Computed values

GGA-PBEsol run on CdSn₅O₆, sheet (remark: doubtful) finished: E_vac − E_VBM = 4.86 eV
revTPSS run on WMoS₃Se, sheet, +2% uniaxial strain in its plane, at right angles to a shortest lattice vector, other dimensions held (remark: doubtful) finished: E_vac − E_VBM = 5.88 eV
DFT-LDA run on GeSb₂Se₄, sheet (remark: doubtful) finished: E_vac − E_VBM = 4.99 eV
r²SCAN+rVV10 run on GeSc₂Se₄, sheet (remark: doubtful) finished: E_vac − E_VBM = 5.28 eV
revTPSS run on AgAs₂BiSe₆, sheet (remark: doubtful) finished: E_vac − E_VBM = 5.77 eV
HSE12s run on Sn₄Se₃Te, sheet finished: E_vac − E_VBM = 4.62 eV
SCAN run on SnGeS₃, sheet finished: E_vac − E_VBM = 6.01 eV
GGA-PBEsol run on SnMgSSe, sheet (remark: doubtful) finished: E_vac − E_VBM = 5.71 eV